Calculated properties

the gas-phase dissociation VH(vinyl)3 → VH(vinyl)2 + C2H3 was studied in r2SCAN-D4//ωB97X-D3(BJ) (remark: not checked against measurements), where its energy required to break the bond at T = 0 K equals 2.24 eV.
Within ωB97M-V//ωB97X-D3(BJ), the gas-phase dissociation MnCp(CO)2(PH3) → MnCp(CO)2 + PH3 (remark: not checked against measurements; the double hybrid and the other functionals disagree; a ground state's spin is unsure) is found to have an energy required to break the bond at T = 0 K of 1.35 eV.
the gas-phase dissociation PMe2(SiMe3) → PMe(SiMe3) + CH3 was studied in ωB97M-V//ωB97X-D3(BJ) (remark: not checked against measurements), where its energy required to break the bond at T = 0 K equals 3.09 eV.
the gas-phase dissociation Pt(MeCp)Me2(NH2) → Pt(MeCp)Me2 + NH2 was studied in B2GP-PLYP-D3(BJ)//ωB97X-D3(BJ) (remark: not checked against measurements), where its energy required to break the bond at T = 0 K equals 2.19 eV.
Within B2GP-PLYP-D3(BJ)//ωB97X-D3(BJ), the gas-phase dissociation MgCp(NEt2) → Mg(NEt2) + Cp (remark: not checked against measurements) is found to have an energy required to break the bond at T = 0 K of 3.65 eV.
the gas-phase dissociation BMe3(PMe3) → BMe2(PMe3) + CH3 was studied in r2SCAN-D4//ωB97X-D3(BJ) (remark: not checked against measurements), where its energy required to break the bond at T = 0 K equals 3.23 eV.
Within B2GP-PLYP-D3(BJ)//ωB97X-D3(BJ), gas-phase Cl-atom elimination from SbCl3(py), leaving SbCl2(py) (py: pyridine) (remark: not checked against measurements) is found to have an energy required to break the bond at T = 0 K of 3.44 eV.
the gas-phase dissociation SeMe(NHtBu) → SeMe + NHtBu was studied in PBE0-D3(BJ)//ωB97X-D3(BJ) (remark: not checked against measurements), where its energy required to break the bond at T = 0 K equals 2.23 eV.
Fe(CO)4(PF3)(g) dissociating to Fe(CO)3(PF3)(g) and CO(g) was studied in ωB97M-V//ωB97X-D3(BJ) (remark: not checked against measurements; the double hybrid and the other functionals disagree; a ground state's spin is unsure), where its energy required to break the bond at T = 0 K equals 1.38 eV.
the gas-phase dissociation PH(NEtMe)2 → PH(NEtMe) + NEtMe was studied in CCSD(T)//ωB97X-D3(BJ) (remark: not checked against measurements), where its energy required to break the bond at T = 0 K equals 2.89 eV.
Within r2SCAN-D4//ωB97X-D3(BJ), the gas-phase dissociation MnCp(C2H4)(CO)2 → MnCp(C2H4)(CO) + CO (remark: not checked against measurements; the double hybrid and the other functionals disagree; a ground state's spin is unsure) is found to have an energy required to break the bond at T = 0 K of 1.89 eV.
the gas-phase dissociation InMe3(NCMe) → InMe2(NCMe) + CH3 (NCMe: acetonitrile) was studied in CCSD(T)//ωB97X-D3(BJ) (remark: not checked against measurements), where its energy required to break the bond at T = 0 K equals 2.83 eV.
the gas-phase dissociation Hf(vinyl)(NMe2)3 → Hf(NMe2)3 + C2H3 was studied in r2SCAN-D4//ωB97X-D3(BJ) (remark: not checked against measurements), where its energy required to break the bond at T = 0 K equals 3.63 eV.
the gas-phase dissociation CoCp(CO)(SMe2) → CoCp(CO) + Me2S was studied in PBE0-D3(BJ)//ωB97X-D3(BJ) (remark: not checked against measurements; a ground state's spin is unsure), where its energy required to break the bond at T = 0 K equals 0.65 eV.
Within PBE0-D3(BJ)//ωB97X-D3(BJ), the gas-phase dissociation MnCp(CO)2(N2) → Mn(CO)2(N2) + Cp (remark: not checked against measurements; the double hybrid and the other functionals disagree) is found to have an energy required to break the bond at T = 0 K of 4.01 eV.
the gas-phase dissociation Fe(acac)3 → Fe(acac)2 + acac (acac: acetylacetonato) was studied in B2GP-PLYP-D3(BJ)//ωB97X-D3(BJ) (remark: not checked against measurements), where its energy required to break the bond at T = 0 K equals 2.23 eV.
the gas-phase dissociation LaCp2Br → LaCp2 + Br was studied in B2GP-PLYP-D3(BJ)//ωB97X-D3(BJ) (remark: not checked against measurements), where its energy required to break the bond at T = 0 K equals 4.87 eV.
the gas-phase dissociation MoCp(NH2)2 → Mo(NH2)2 + Cp was studied in CCSD(T)//ωB97X-D3(BJ) (remark: not checked against measurements; a ground state's spin is unsure), where its energy required to break the bond at T = 0 K equals 3.50 eV.
the gas-phase dissociation MnCp(C2H4)(CO)2 → Mn(C2H4)(CO)2 + Cp was studied in B2GP-PLYP-D3(BJ)//ωB97X-D3(BJ) (remark: not checked against measurements; the double hybrid and the other functionals disagree; spin-contaminated), where its energy required to break the bond at T = 0 K equals 5.15 eV.
Within ωB97M-V//ωB97X-D3(BJ), the gas-phase dissociation Ta(CH2SiMe3)Cl4 → Ta(CH2SiMe3)Cl3 + Cl (remark: not checked against measurements) is found to have an energy required to break the bond at T = 0 K of 3.84 eV.
Within PBE0-D3(BJ)//ωB97X-D3(BJ), the gas-phase dissociation TiCl3(dmp) → TiCl3 + dmp (dmp: 3-dimethylaminopropyl) (remark: not checked against measurements) is found to have an energy required to break the bond at T = 0 K of 2.67 eV.
the gas-phase dissociation BCl2(acac) → BCl(acac) + Cl (acac: acetylacetonato) was studied in CCSD(T)//ωB97X-D3(BJ) (remark: not checked against measurements), where its energy required to break the bond at T = 0 K equals 3.29 eV.
Within B2GP-PLYP-D3(BJ)//ωB97X-D3(BJ), the gas-phase dissociation V(NtBu)I3 → VI3 + NtBu (remark: not checked against measurements; the double hybrid and the other functionals disagree; an electronic state is unsure) is found to have an energy required to break the bond at T = 0 K of 5.81 eV.
the gas-phase dissociation TiH(iPr)3 → Ti(iPr)3 + H was studied in r2SCAN-D4//ωB97X-D3(BJ) (remark: not checked against measurements), where its energy required to break the bond at T = 0 K equals 2.89 eV.
the gas-phase dissociation MnCp(CO)2(PF3) → Mn(CO)2(PF3) + Cp was studied in PBE0-D3(BJ)//ωB97X-D3(BJ) (remark: not checked against measurements; the double hybrid and the other functionals disagree), where its energy required to break the bond at T = 0 K equals 4.50 eV.
Within ωB97M-V//ωB97X-D3(BJ), the gas-phase dissociation RuH(iPr-amd)(CO)2 → Ru(iPr-amd)(CO)2 + H (iPr-amd: N,N'-diisopropylacetamidinato) (remark: not checked against measurements) is found to have an energy required to break the bond at T = 0 K of 2.81 eV.